Compound & Symmetry & Case & Functional & Remark & Result & observed \\
\hline
TiSi3O8 & P2/m & - & DFT-r2SCAN & - & D_calc 4.265 g/cm^3; average nearest-neighbor distance ⟨dNN⟩ 1.796 Å; a 4.285 Å; cell length b 2.732 Å; lattice constant c 8.651 Å; conventional unit-cell parameter β 90.11 deg & - \\
vanadium dioxide & P63mc & - & rVV10 & - & D_calc 4.165 g/cm^3; average nearest-neighbor distance ⟨dNN⟩ 1.952 Å; a 2.909 Å; lattice constant c 9.023 Å; average distance from the O site to its 3 nearest neighbors 1.952 Å & VO2 (monoclinic, P21/c): density = 4.65 g/cm³ (X-ray density) \\
CsCl-type LaAg & - & - & DFT-r2SCAN & - & D_calc 7.375 g/cm^3; average nearest-neighbor distance ⟨dNN⟩ 3.305 Å; a 3.816 Å; average distance from the Ag site to its 8 nearest neighbors 3.305 Å & a = 3.814 Å (CsCl type, polycrystal, 298 K, X-ray diffraction) \\
CaMn2Si2N & I4/mmm & - & DFT-r2SCAN & not the ground state & D_calc 4.114 g/cm^3; average nearest-neighbor distance ⟨dNN⟩ 2.090 Å; a 3.746 Å; lattice constant c 12.66 Å; average distance from the Mn site to its 4 nearest neighbors 2.366 Å & - \\
Mg3HgTe4 (magnesium mercury telluride) & P-43m & -1.5% [001] uniaxial strain & DFT-HSE06 & - & D_calc 4.782 g/cm^3; average nearest-neighbor distance ⟨dNN⟩ 2.800 Å; minimum first-shell coordination distance d_min of Te 2.794 Å; longest Te–neighbour distance in the first coordination sphere 2.845 Å; strain averaged over the two transverse directions 0.599 % & - \\
CdY2SiO6 & R-3 & - & DFT-HSE06 & - & D_calc 5.920 g/cm^3; average nearest-neighbor distance ⟨dNN⟩ 1.930 Å; a 5.574 Å; lattice constant c 12.96 Å; average distance from the Y site to its 3 nearest neighbors 2.222 Å & - \\
Ba3Se2Te & P-3m1 & - & DFT-PBEsol & - & D_calc 5.184 g/cm^3; average nearest-neighbor distance ⟨dNN⟩ 3.317 Å; a 4.717 Å; lattice constant c 11.60 Å; average distance from the Ba site to its 6 nearest neighbors 3.341 Å & - \\
Hf4Te3Se & C2 & - & DFT-r2SCAN & - & D_calc 10.84 g/cm^3; average nearest-neighbor distance ⟨dNN⟩ 2.815 Å; a 5.283 Å; cell length b 12.92 Å; lattice constant c 5.279 Å; conventional unit-cell parameter β 90.03 deg & - \\
Mg3Zn2STe4 & Cm & - & DFT-r2SCAN & - & D_calc 4.234 g/cm^3; average nearest-neighbor distance ⟨dNN⟩ 2.585 Å; a 14.46 Å; cell length b 4.356 Å; lattice constant c 10.68 Å; conventional unit-cell parameter β 119.5 deg & - \\
LiAl2TaO6 (lithium aluminum tantalum oxide) & Pnnm & - & DFT-r2SCAN & - & D_calc 5.738 g/cm^3; average nearest-neighbor distance ⟨dNN⟩ 1.822 Å; a 4.787 Å; cell length b 5.005 Å; lattice constant c 8.162 Å; average distance from the Al site to its 8 nearest neighbors 2.184 Å & - \\
Cu3Si & Pm-3m & - & DFT-r2SCAN & - & D_calc 7.808 g/cm^3; average nearest-neighbor distance ⟨dNN⟩ 2.543 Å; a 3.596 Å; average distance from the Si site to its 12 nearest neighbors 2.543 Å & - \\
HgCdSeTe & I212121 & - & DFT-r2SCAN & - & D_calc 6.684 g/cm^3; average nearest-neighbor distance ⟨dNN⟩ 2.720 Å; a 6.374 Å; cell length b 6.377 Å; lattice constant c 12.70 Å; average distance from the Hg site to its 4 nearest neighbors 2.769 Å & - \\
InAl2P2Sb & Imm2 & - & DFT-r2SCAN & - & D_calc 3.955 g/cm^3; average nearest-neighbor distance ⟨dNN⟩ 2.452 Å; a 4.092 Å; cell length b 12.44 Å; lattice constant c 5.813 Å; average distance from the Sb site to its 4 nearest neighbors 2.704 Å & - \\
V-Pt compound VPt2 & Cmcm & - & DFT-PBEsol & - & D_calc 17.16 g/cm^3; average nearest-neighbor distance ⟨dNN⟩ 2.659 Å; a 8.200 Å; cell length b 4.713 Å; lattice constant c 4.418 Å; average distance from the Pt site to its 12 nearest neighbors 2.723 Å & - \\
In4AuSb4As & Imm2 & - & DFT-r2SCAN & - & D_calc 6.221 g/cm^3; average nearest-neighbor distance ⟨dNN⟩ 2.708 Å; a 4.557 Å; cell length b 22.29 Å; lattice constant c 6.403 Å; average nearest-neighbor distance around Sb (CN = 4) 2.822 Å & - \\
Sb4S2TeSe3 & Pm & - & r2SCAN+D3(BJ) & - & D_calc 5.537 g/cm^3; average nearest-neighbor distance ⟨dNN⟩ 2.695 Å; a 7.102 Å; cell length b 4.020 Å; lattice constant c 9.897 Å; conventional unit-cell parameter β 103.6 deg & - \\